First-principles data

Q: What does r2SCAN+rVV10 give for monoclinic (P21/c) HfO2 with Gd on 12.5% of the cation sites and compensating vacancies on 3.12% of the O sites (clamped to the polar phase's (001) plane at 0% biaxial strain, in its own lowest orientation, one quasi-random Hf28Gd4O62 cell)?
A: The Bader charge of Gd (average) is 2.20 e, the Bader charge of Hf (average) is 2.71 e and the Bader charge of O (average) is -1.37 e.

Task: estimate the r2SCAN+rVV10 result for gadolinium and tantalum co-doped Hf0.5Zr0.5O2, antipolar orthorhombic phase (Pbca), at 3.12% and 3.12% of cation sites, respectively (fully relaxed, single Hf15Zr15GdTaO64 SQS).
Answer: Bader charge of Gd (average) 2.21 e, Bader charge of Hf (average) 2.73 e, Bader charge of Zr (average) 2.69 e, Bader charge of Ta (average) 3.04 e and Bader charge of O (average) -1.35 e

Q: What does r2SCAN+rVV10 give for polar orthorhombic (Pca21) ZrO2 with Gd on 12.5% of the cation sites, Ge on 6.25% of the cation sites and compensating vacancies on 3.12% of the O sites (stress-free, one quasi-random Zr26Gd4Ge2O62 cell) (remark: the polar phase is strongly distorted)?
A: The Bader charge of Gd (average) is 2.22 e, the Bader charge of Zr (average) is 2.68 e, the Bader charge of Ge (average) is 2.47 e and the Bader charge of O (average) is -1.35 e.

Task: estimate the r2SCAN+rVV10 result for Hf0.5Zr0.5O2:Gd (Pca2₁, 12.5% cation-site substitution, 3.12% of O sites vacant for charge balance) (fully relaxed, single Hf14Zr14Gd4O62 SQS).
Answer: Bader charge of Gd (average) 2.21 e, Bader charge of Hf (average) 2.72 e, Bader charge of Zr (average) 2.68 e and Bader charge of O (average) -1.36 e

Q: What does r2SCAN+rVV10 give for ZrO2:Gd (Pca2₁, 6.25% cation-site substitution, 1.56% of O sites vacant for charge balance) ((001) film, -1% biaxial strain, one Zr30Gd2O63 SQS)?
A: The Bader charge of Gd (average) is 2.21 e, the Bader charge of Zr (average) is 2.68 e and the Bader charge of O (average) is -1.35 e.

Task: estimate the r2SCAN+rVV10 result for gadolinium and niobium co-doped ZrO2, antipolar orthorhombic phase (Pbca), at 3.12% and 3.12% of cation sites, respectively (fully relaxed, single Zr30GdNbO64 SQS).
Answer: Bader charge of Gd (average) 2.21 e, Bader charge of Zr (average) 2.69 e, Bader charge of Nb (average) 2.88 e and Bader charge of O (average) -1.34 e

Q: What does r2SCAN+rVV10 give for polar orthorhombic ZrO2 (space group Pca2_1) with 6.25% of the cations replaced by Gd and 6.25% by Nb (fully relaxed, single Zr28Gd2Nb2O64 SQS)?
A: The Bader charge of Gd (average) is 2.21 e, the Bader charge of Zr (average) is 2.69 e, the Bader charge of Nb (average) is 2.88 e and the Bader charge of O (average) is -1.33 e.

Q: What does r2SCAN+rVV10 give for Hf0.5Zr0.5O2:Gd,Ga (P21/c monoclinic), Gd on 6.25% and Ga on 6.25% of cation sites, compensating vacancies on 3.12% of O sites (fully relaxed, single Hf14Zr14Gd2Ga2O62 SQS)?
A: The Bader charge of Gd (average) is 2.21 e, the Bader charge of Hf (average) is 2.71 e, the Bader charge of Zr (average) is 2.68 e, the Bader charge of Ga (average) is 1.99 e and the Bader charge of O (average) is -1.35 e.

Task: estimate the r2SCAN+rVV10 result for monoclinic P21/c HfO2 with 6.25% cation-site Gd doping and 1.56% of O sites vacant for charge compensation (-1% biaxial strain relative to the polar phase's (111) plane, lowest-energy orientation for this phase, one Hf30Gd2O63 SQS cell) (remark: the monoclinic phase is strongly distorted).
Answer: Bader charge of Gd (average) 2.22 e, Bader charge of Hf (average) 2.73 e and Bader charge of O (average) -1.37 e

Q: What does r2SCAN+rVV10 give for antipolar Pbca ZrO2 co-doped with 6.25% Gd and 3.12% Ce on the cation sublattice and charge-compensated by 1.56% vacancies on the O sublattice (fully relaxed, single Zr29Gd2CeO63 SQS)?
A: The Bader charge of Gd (average) is 2.21 e, the Bader charge of Zr (average) is 2.68 e, the Bader charge of Ce (average) is 2.40 e and the Bader charge of O (average) is -1.34 e.

Q: What does r2SCAN+rVV10 give for gadolinium-doped tetragonal Hf0.5Zr0.5O2 (space group P42/nmc) with Gd on 6.25% of its cation sites and compensating vacancies on 1.56% of its O sites (-1% biaxial strain relative to the polar phase's (111) plane, lowest-energy orientation for this phase, one Hf15Zr15Gd2O63 SQS cell)?
A: The Bader charge of Gd (average) is 2.22 e, the Bader charge of Hf (average) is 2.73 e, the Bader charge of Zr (average) is 2.70 e and the Bader charge of O (average) is -1.36 e.

Q: What does r2SCAN+rVV10 give for (Gd, Nb) co-doped monoclinic Hf0.5Zr0.5O2 (P21/c) with 12.5% Gd and 12.5% Nb on the cation sites (fully relaxed, single Hf12Zr12Gd4Nb4O64 SQS)?
A: The Bader charge of Gd (average) is 2.19 e, the Bader charge of Hf (average) is 2.72 e, the Bader charge of Zr (average) is 2.68 e, the Bader charge of Nb (average) is 2.87 e and the Bader charge of O (average) is -1.33 e.

Q: What does r2SCAN+rVV10 give for monoclinic (P21/c) Hf0.5Zr0.5O2 with Gd on 6.25% of the cation sites, Ce on 3.12% of the cation sites and compensating vacancies on 1.56% of the O sites (stress-free, one quasi-random Zr15Hf14Gd2CeO63 cell)?
A: The Bader charge of Gd (average) is 2.20 e, the Bader charge of Hf (average) is 2.72 e, the Bader charge of Zr (average) is 2.68 e, the Bader charge of Ce (average) is 2.39 e and the Bader charge of O (average) is -1.35 e.

Q: What does r2SCAN+rVV10 give for antipolar orthorhombic (Pbca) ZrO2 with Gd on 12.5% of the cation sites and compensating vacancies on 3.12% of the O sites (stress-free, one quasi-random Zr28Gd4O62 cell)?
A: The Bader charge of Gd (average) is 2.21 e, the Bader charge of Zr (average) is 2.68 e and the Bader charge of O (average) is -1.35 e.

Task: estimate the r2SCAN+rVV10 result for ZrO2:Gd (Pca2₁, 18.8% cation-site substitution, 4.69% of O sites vacant for charge balance) (fully relaxed, single Zr26Gd6O61 SQS) (remark: the polar phase is strongly distorted; a more distorted form of the stress-free polar phase is lower).
Answer: Bader charge of Gd (average) 2.19 e, Bader charge of Zr (average) 2.68 e and Bader charge of O (average) -1.36 e

Q: What does r2SCAN+rVV10 give for (Gd, Ta) co-doped monoclinic ZrO2 (P21/c) with 6.25% Gd and 6.25% Ta on the cation sites (fully relaxed, single Zr28Gd2Ta2O64 SQS)?
A: The Bader charge of Gd (average) is 2.19 e, the Bader charge of Zr (average) is 2.68 e, the Bader charge of Ta (average) is 3.03 e and the Bader charge of O (average) is -1.34 e.

Task: estimate the r2SCAN+rVV10 result for ZrO2:Gd,Si (P21/c monoclinic), Gd on 12.5% and Si on 6.25% of cation sites, compensating vacancies on 3.12% of O sites (fully relaxed, single Zr26Gd4Si2O62 SQS).
Answer: Bader charge of Gd (average) 2.21 e, Bader charge of Zr (average) 2.68 e, Bader charge of Si (average) 3.30 e and Bader charge of O (average) -1.37 e

Q: What does r2SCAN+rVV10 give for polar orthorhombic (space group No. 29) HfO2 co-substituted with Gd (6.25% of cation sites) and Si (3.12% of cation sites) plus compensating O-site vacancies (1.56% of O sites) (fully relaxed, single Hf29Gd2SiO63 SQS)?
A: The Bader charge of Gd (average) is 2.21 e, the Bader charge of Hf (average) is 2.73 e, the Bader charge of Si (average) is 3.30 e and the Bader charge of O (average) is -1.38 e.

Task: estimate the r2SCAN+rVV10 result for polar orthorhombic (Pca21) Hf0.5Zr0.5O2 with Gd on 12.5% of the cation sites and compensating vacancies on 3.12% of the O sites ((111) film at -2% biaxial strain, one quasi-random Hf14Zr14Gd4O62 cell).
Answer: Bader charge of Gd (average) 2.20 e, Bader charge of Hf (average) 2.72 e, Bader charge of Zr (average) 2.68 e and Bader charge of O (average) -1.36 e

Q: What does r2SCAN+rVV10 give for polar orthorhombic (Pca21) HfO2 with Gd on 3.12% of the cation sites and Nb on 3.12% of the cation sites (stress-free, one quasi-random Hf30GdNbO64 cell)?
A: The Bader charge of Gd (average) is 2.21 e, the Bader charge of Hf (average) is 2.73 e, the Bader charge of Nb (average) is 2.88 e and the Bader charge of O (average) is -1.36 e.